Ag2Co2TiSe6 (P-31m) | MACE-MPA-0 (machine-learned potential) | lowest zone-centre optic mode frequency (negative when imaginary): -49.98 1/cm